DFT results

Crystal & Symmetry & Case & Functional & Remark & Result \\
\hline
the aqueous equilibrium [Ni(C4H5O6)(H2O)4]⁺ + H2O ⇌ [Ni(C4H4O6)(H2O)5] + H⁺ & - & ligand, in any protonation state: L-tartrate & LC-ωPBE-D3(BJ)/SMD//B3LYP-D4 with no outer waters and a literature proton hydration energy & the same calculation in ωB97M-V/SMD missed its lab check; the method's mean absolute error on like measurements is 4.1 log units & pK_a at 25 °C 4.5 \\
tetragonal (P42/nmc) ZrO2 with Ba on 3.12% of the cation sites and compensating vacancies on 1.56% of the O sites & - & clamped to the polar phase's (111) plane at +3% biaxial strain, in its own lowest orientation, one quasi-random Zr31BaO63 cell & r2SCAN+rVV10 & the tetragonal cell is distorted, and is tetragonal only on average & volume per cation 35.03 Å3; average biaxial film stress σ$_{f}$ (compressive negative) 4.2 GPa \\
inverse perovskite Ba$_{3}$PbO & Pm$\bar{3}$m, No. 221 & r2SCAN structure & r2SCAN & without dispersion, so weakly bound layers or chains may lie too far apart; its Fermi surface is small, so slight doping could change this greatly; it has a gap, or nearly one, in some functional, so may be no metal & specific Sharvin conductance, (001) plane 0.00835 ×10¹⁵ S/m²; specific Sharvin conductance, (110) plane 0.00777 ×10¹⁵ S/m²; specific Sharvin conductance, (111) plane 0.00792 ×10¹⁵ S/m² \\
the reaction SiICH2CHCH2* → CH2CHCH2* + SiI* on Ni/Si-terminated NiSi(111) & - & - & RPBE//rev-vdW-DF2 & the surface itself rearranges & E$_{TS}$ − E$_{IS}$, with the adsorbed reactant as initial state 0.90 eV \\
amorphous InGaZnO$_{4}$ (a-InGaZnO$_{4}$) & - & Zn atom (neighbours O at 1.93, 1.95, 1.97 and 2.11 Å; nearest metal Ga at 2.87 Å; 2.52 Å from the defect) at interstitial H (charge +1; as a hydroxyl; nearest metals Zn at 2.5 Å, Zn at 2.5 Å, In at 2.6 Å, In at 2.8 Å and In at 3.1 Å) & r2SCAN & such values missed their lab check; a learned potential made the glass; includes a lasting rearrangement of the glass; the sign means little, as η is near 1 & ⁶⁷Zn quadrupolar coupling constant C_Q 20.3 MHz; EFG tensor asymmetry 0.87 \\
gaseous HfO & - & name: hafnium monoxide & ωB97X-D3(BJ) & - & E$_{ZPE}$ 0.062 eV; ω$_{harm}$ 1007 cm^-1 \\
gas-phase reaction CrO2(OEt)2 → CrO2(OEt) + OEt & - & - & ωB97M-V//PBE0-D3(BJ) & not checked against measurements; unsure, as CCSD(T) disagrees & bond dissociation energy at 298 K (as an enthalpy) 270.7 kJ mol⁻¹; ΔG (298 K, 1 bar) 207 kJ mol⁻¹; ΔG (500 K, 1 bar) 163 kJ mol⁻¹; ΔG (700 K, 1 bar) 120 kJ mol⁻¹ \\
W_S–V_S complex with both defects in the same S plane of free-standing monolayer 2H-WS$_{2}$ & - & - & dielectric-dependent range-separated hybrid r2SCAN & such values missed their lab check & (+/0) thermodynamic transition level above the valence band edge 0.82 eV; (+/0) thermodynamic transition level below the conduction band edge 2.10 eV; vacuum-aligned ε(+1/0) -5.61 eV; (0/-) thermodynamic transition level above the valence band edge 2.11 eV; (0/-) thermodynamic transition level below the conduction band edge 0.82 eV; vacuum-aligned ε(0/-1) -4.32 eV \\
gas-phase dissociative electron attachment e⁻ + Se(tBu)Cl → Se(tBu)⁻ + Cl & - & - & CCSD(T)//ωB97X-D3(BJ) & not checked against measurements & thermochemical threshold E$_{th}$(0 K) 0.77 eV \\
wurtzite Al0.75Sc0.25N with Ga on 16.7% of the cation sites & - & (0001) film at +3% biaxial strain, one quasi-random Al28Sc12Ga8N48 cell, single domain & r2SCAN+rVV10 & - & clamped-ion piezoelectric constant e33 -0.40 C m⁻²; relaxed-ion minus clamped-ion piezoelectric constant e33 3.29 C m⁻²; clamped-ion elastic stiffness constant c33 351 GPa \\
monoclinic HfO$_{2}$ & - & W$_{\mathrm{i}}$, charge +1, spin 1/2, about C1 symmetry, nucleus: O with 4 Hf at 2.13 to 2.35 Å, 2.85 Å from the atom with the most spin & PBEsol on HSE06 geometries & - & ¹⁷O isotropic hyperfine coupling constant -27.7 MHz; ¹⁷O axial hyperfine parameter b with A∥ = a + 2b -7.06 MHz; ¹⁷O C$_{Q}$ 0.56 MHz; N↑ − N↓ in the atom's Voronoi cell 0.063 electrons \\
amorphous Si$_{3}$N$_{4}$ with one added Co atom & - & mean over cells' lowest sites & PBEsol on r2SCAN geometries & not checked against measurements; a learned potential made the glass; the guest binds to a flaw of the glass in some cells; charge or spin leaves the guest in some cells; an electronic state is unsure; this method may prefer other sites; inside a band & (3+/2+) thermodynamic transition level above the valence band edge -0.60 eV \\
an isolated pair of neutral Be and Au atoms & - & lowest electronic state found & scalar-relativistic r2SCAN & - & E$_{HOMO}$ at R = 0.15 Å -5.14 eV; E$_{HOMO}$ at R = 0.2 Å -5.08 eV; E$_{HOMO}$ at R = 0.25 Å -5.02 eV; E$_{HOMO}$ at R = 0.3 Å -4.52 eV; E$_{HOMO}$ at R = 0.35 Å -4.25 eV; E$_{HOMO}$ at R = 0.4 Å -4.08 eV \\
O vacancy in a TaN(001)/monoclinic HfO$_{2}$(001)/TaN(001) stack & - & 4.6 Å from the electrode's outer plane at interface 2, in the monoclinic HfO2, at a site bonded to 3 Hf, 7.5×10¹³ per cm² & r2SCAN & one site in one model; not checked against measurements & defect formation energy at the electrode Fermi level, referenced to O$_{2}$ molecules 7.03 eV; energy change on transferring O from this site to an interstitial site within the gate metal (negative if favorable) 4.73 eV; ΔE(O at this site + existing V_N in electrode → O on the N site), negative if downhill 4.32 eV; ΔE for O transfer from this site to the nearest interface (negative = exothermic) 1.06 eV \\
monoclinic ZrO$_{2}$ & P2$_{1}$/c, No. 14 & Re$_{\mathrm{Zr}}$, net spin 0 μB at charge -3 and 1 μB at charge -4, in a metastable form at charge -3 & HSE06 & one charge is never the lowest (negative U) & mass-weighted atomic displacement between the relaxed -3 and -4 charge states 2.49 amu^½ Å; peak atomic displacement for the -3/-4 charge-state pair 0.18 angstrom \\
Cl-covered cubic TaN(100) at a coverage of 1.3 Cl atoms/nm², starting from the clean surface & - & reaction HCl(g) → Cl(surface) + 1/2 H2(g), 0.77 nm² cell & RPBE//r2SCAN+rVV10 & not checked against measurements; the starting surface has a lower form & average reaction energy from zero to this coverage -1.61 eV \\